DFT results

* gas-phase reaction NHCHCHNH → NHCHCN + H2: transition-state theory on ωB97M-V//PBE0-D3(BJ) with Lindemann falloff (remark: this method missed its lab check on main-group rates) log10 of the rate constant in s⁻¹ (300 °C, in 100 Pa of N2) -23.2
* threefold-coordinated (sp²) amorphous BN, reaction B-N + HF → B-F + H-N of one molecule with one B-N bond, attack at the B of one BN3 unit, 1.46 Å bond taken as typical, leaving N shared by 3 B at 121° and 129° to this bond: transition-state theory on r2SCAN+rVV10 (remark: not checked against measurements; the glass is a bond-switching model; may be several orders of magnitude too high; no tunnelling or back reaction) log10 of the rate constant in s⁻¹ (once the molecule is beside the bond, 25 °C) -6.5, log10 of the rate per bond in s⁻¹ (in equilibrium with the gas at 1 bar, 25 °C) -6.5
* inward transport of nitrogen atoms at the (110)-oriented rhodium surface, 1.6 N/nm², most stable surface site → most stable subsurface site within the top 2.15 Å: RPBE + harmonic transition-state theory on rescaled rev-vdW-DF2 geometries and vibrations log10 of the rate constant in s⁻¹ (200 °C) 1.8, log10 of the rate constant in s⁻¹ (300 °C) 3.7, log10 of the rate constant in s⁻¹ (400 °C) 5.0
* a-SiC:H (42 at.% H, Si40C44H60), reaction Si-CH3 + H2O → Si-OH + CH4 of one molecule with one Si-CH3 bond, at one 1.88 Å bond picked for a low transition state, with the attacked Si bonded to 2 C and 2 Si, and the leaving C to 3 H and 1 Si at angles of 108°, 109° and 114° to the bond: transition-state theory on r2SCAN+rVV10 (remark: not checked against measurements; the glass is a bond-switching model; may be several orders of magnitude too high; no tunnelling or back reaction) log10 of the rate constant in s⁻¹ (once the molecule is beside the bond, 25 °C) -16.5, log10 of the rate per bond in s⁻¹ (in equilibrium with the gas at 1 bar, 25 °C) -20.5
* migration of the F atom deeper into C54-type TiSi2 at its Si-terminated (111) surface, axes a < b < c, the most weakly bound atom of an adsorbed layer of 10.3 F atoms/nm² (7 per cell), with the others left on the surface, from its most stable site up to 2.15 Å deep to that 2.15 to 4.3 Å deep: rev-vdW-DF2 + harmonic transition-state theory (remark: not checked against measurements; the clean surface is partly reconstructed; the layer reconstructs the surface, and other reconstructions may be lower; the saddle leads to a state with a displaced host atom) log10 of the rate constant in s⁻¹ (200 °C) 8.7, log10 of the rate constant in s⁻¹ (300 °C) 9.4, log10 of the rate constant in s⁻¹ (400 °C) 9.9
* gas-phase reaction Ru(CH2CHCH2)2(cod) → Ru(cod) + CH2CHCH2CH2CHCH2, cod: 1,5-cyclooctadiene: transition-state theory on ωB97M(2)//PBE0-D3(BJ) with Lindemann falloff (remark: the same calculation in ωB97M-V missed its lab check on main-group rates; the saddle lies below the separated products) log10 of the rate constant in s⁻¹ (300 °C, in 100 Pa of N2) -9.3
* gas-phase reaction CH3NCHC(CH2)OH → CH3NCHCCH + H2O: transition-state theory on ωB97M(2)//PBE0-D3(BJ) with Lindemann falloff (remark: the same calculation in ωB97M-V missed its lab check on main-group rates) log10 of the rate constant in s⁻¹ (300 °C, in 100 Pa of N2) -17.4
* amorphous Ta3N5, reaction Ta-N + H2O → Ta-OH + H-N of one molecule with one Ta-N bond, at one 2.06 Å bond picked for a low transition state, with the attacked Ta bonded to 6 N, and the leaving N to 3 Ta at angles of 103° and 119° to the bond: transition-state theory on r2SCAN+rVV10 (remark: not checked against measurements; a learned potential made the glass; other bonds change too; the search is unsure in glasses with a metal; includes the molecule's move from another atom, where it may react more easily; the attacked bond doesn't fully break; no tunnelling or back reaction) log10 of the rate constant in s⁻¹ (once the molecule is beside the bond, 400 °C) 11.3, log10 of the rate constant in s⁻¹ (once the molecule is beside the bond, 900 °C) 12.2